Compound; Symmetry; System; Theory; Remark; Result
β-Si3N4(0001) with surface densities of 6.0 nm⁻² for NH2 and 6.0 nm⁻² for NH; -; band of the symmetric N-H stretch of NH2 bonded to Si (one mode per cell) at the reacting site after the step N-H* + MoF6 → N-MoF5* + HF, cell area 1.5 nm²; r2SCAN+rVV10; "not checked against measurements; the product may have lower forms"; infrared intensity (per cell, field normal to the surface) 5.7 km/mol
zinc blende AlP; F-43m; H_P center, charge state 0, off-center H resembling a vacancy-interstitial pair, defect density 1e20 cm⁻³; PBEsol (partly with r2SCAN force constants) + T-matrix and Boltzmann transport; the same calculation in r2SCAN missed its lab check; "lattice thermal conductivity at 300 K (with only the defect's mass change) 67.7 W/(m K); lattice thermal conductivity at 300 K (with only the defect's force-constant change) 29.7 W/(m K)"
organosilicate glass (SiCOH) with two methyl groups to three Si (modelled as Si27C18O45H54); -; reaction Si-CH3 + HBr → Si-Br + CH4 of one molecule with one Si-CH3 bond, lowest found in a search over such bonds; r2SCAN+rVV10; "barely checked against measurements; the glass is a bond-switching model; probably about 0.2 eV too low, to judge by coupled cluster on molecules"; transition-state energy (relative to the free gas and the empty glass) 1.18 eV
the aqueous reaction HF + Si(OH)3(AsH2) → SiF(OH)3 + AsH3; -; undissociated molecules at 1 mol/L in pure water, no explicit solvent; r2SCAN-D4/SMD//B3LYP-D4; "checked against only a few measurements; the continuum hydrates HF too weakly"; Gibbs energy of reaction at 25 °C -126.1 kJ/mol
amorphous SiO2 with 4.1 OH groups/nm²; -; "O atom (in a molecule with no bond to the surface; bonded to C; one of 2 alike) of intact adsorbed RuCpEt(CO)2, surface coverage 0.69 nm⁻²"; r2SCAN on r2SCAN+rVV10 geometries; "one small patch, and a learned potential made the glass; the surface is metastable, as it has a lower form"; "Bader charge of O (ground state) -1.16 e; Bader charge of O (with the core hole, counting its charge) -0.69 e; adsorbate's gain of Bader electrons with the core hole (which overstates the charge transfer) 0.05; range of the initial-state O 1s shifts over the like atoms (highest less lowest) 0.22 eV"
aqueous cleavage of the Si-O bond of Si(CH=CH2)(OH)2-OSiH3 (a cluster model of a low-k film or a silane's monolayer) by water; -; associative pathway in pure water, 3 extra explicit H2O; ωB97M-V/SMD//B3LYP-D4; this method missed its lab check; "gas-phase electronic part of the Gibbs energy barrier at 25 °C 21.5 kJ/mol; continuum solvation part of the Gibbs energy barrier at 25 °C 9.7 kJ/mol; zero-point part of the Gibbs energy barrier at 25 °C 15.4 kJ/mol; thermal enthalpy part of the Gibbs energy barrier at 25 °C -6.6 kJ/mol; entropic (-TΔS) part of the Gibbs energy barrier at 25 °C 59.2 kJ/mol"
a-SiO2 with OH:Si = 1:6 (Si36O75H6 cell); -; one He atom; r2SCAN on r2SCAN+rVV10 geometries; "not checked against measurements; the glass is a bond-switching model"; solution energy at the lowest site (from the free gas, negative if bound, median over 5 cells) 0.00 eV
asymmetric 48.2° grain boundary (5 -7 1)/(-1 -1 1) (Σ15) in bcc W; -; -; PBEsol + spin-orbit coupling + Landauer transport; the same calculation in r2SCAN missed its lab check; "specific resistance 1.66 fΩ m²; mean electron reflection probability (incident from the (5 -7 1) grain) 55.7 %; mean electron reflection probability (incident from the (-1 -1 1) grain) 56.9 %; Landauer conductance per area 0.3395 ×10¹⁵ S/m²"
CH3C(CH2)NH2_ads on rhodium (111); -; -; detailed balance with unit sticking on rev-vdW-DF2; this method missed its lab check on binding energies; "log10 of the desorption rate constant in s⁻¹ (200 °C) -1.1; log10 of the desorption rate constant in s⁻¹ (300 °C) 2.2; log10 of the desorption rate constant in s⁻¹ (400 °C) 4.6"
[Co(C5H7O2)(OH)(H2O)2](aq); -; "trigonal bipyramidal, quartet, ligand bound by 2 carbonyl O; ligand, in any protonation state: acetylacetonate"; ωB97M-V/SMD//B3LYP-D4 with no outer waters; -; "intrinsic atomic orbital charge on Co 1.38 e; intrinsic atomic orbital charge on the acetylacetonate ligand -0.74 e; mean intrinsic atomic orbital charge per water ligand 0.07 e; intrinsic atomic orbital charge on the hydroxide ligand -0.78 e; intrinsic atomic orbital charge on the most positive H 0.436 e; spin population on Co 2.75"
amorphous indium gallium zinc oxide with an atomic ratio of In:Ga:Zn = 1:1:4; -; "O atom (bonded to 2 In and 2 Zn; 3.37 Å from the defect) at an O vacancy (charge 0; the missing O was bonded to 1 In and 3 Zn; nearest metals Zn at 1.5 Å, Zn at 1.7 Å, In at 1.9 Å, Zn at 2.5 Å and Zn at 3.6 Å)"; HSE06 on r2SCAN geometries; "such values missed their lab check; a learned potential made the glass"; quadrupole coupling C_Q of ¹⁷O 1.94 MHz
splitting of chemisorbed CH3CHCH2 into adsorbed CH2CHCH2 and a hydrogen adatom on Al-terminated θ-CuAl2(001); -; -; optB88-vdW//rev-vdW-DF2; the same calculation in rev-vdW-DF2 missed its lab check; "activation barrier from the adsorbed reactant 1.29 eV; energy of the transition state relative to the gas-phase reactant 0.13 eV"
clean Mo(110); -; "reaction MoCl5 → MoCl4* + Cl* at a full inhibitor layer of C6H6 (bound by C6H6 → C6H5* + ½ H2; 2.6 per nm²), 1.54 nm² supercell"; rev-vdW-DF2//r2SCAN+rVV10; "not checked against measurements; other bonds change too; the inhibitors move aside, over an unknown barrier"; reaction energy (from the separated reactants to the adsorbed products) -3.12 eV
amorphous InGaZnO4; -; "O atom (bonded to 1 In, 1 Ga and 1 Zn; 3.93 Å from the defect) at an O vacancy (charge +2; the missing O was bonded to 1 In and 2 Ga; nearest metals In at 2.1 Å, Ga at 2.6 Å, Ga at 2.7 Å, Ga at 2.8 Å and Zn at 3.0 Å)"; LAK on r2SCAN geometries; "such values missed their lab check; a learned potential made the glass; includes a lasting rearrangement of the glass; the sign means little, as η is near 1"; quadrupole coupling C_Q of ¹⁷O -4.01 MHz
bare Ru(0001) versus methylated amorphous SiO2 (SiOCH model) with 2.8 Si-CH3 per nm² and 1.4 OH per nm²; -; "initial uptake of bis(ethylcyclopentadienyl)ruthenium after the inhibitor thiophene (100 Pa; a full layer wherever it stays), precursor gas at 10 Pa"; transition-state theory on r2SCAN+rVV10 (no better than guessing on published processes); "this method missed its lab check on sticking probabilities; first steps on ideal surfaces, not a film's selectivity; one patch of a glass that a learned potential made; the limits are for a further step that takes 1 s or no time; the slab may have a lower form; this approach missed its lab check on selectivity; uptake on Ru(0001) is rough; uptake on SiOCH may be too high"; "lower limit of log10 of the uptake rate on Ru(0001) over that on SiOCH (150 °C) 16.5; upper limit of log10 of the uptake rate on Ru(0001) over that on SiOCH (150 °C) 20.4"
bare Si(100), with buckled dimers (p(2×2)); -; "Si atom (in C3H9Si; bonded to 3 C, and to Si of the surface) of reacted SiMe3(OH) (split into C3H9Si (on Si) and OH (on Si)), coverage 0.85 per nm²"; PBEsol ΔSCF on r2SCAN+rVV10 geometries; "not checked against measurements; other products may be lower"; core-level Si 2p3/2 binding-energy shift (relative to Si bonded to O and 3 C in gaseous SiMe3(OH)) -1.63 eV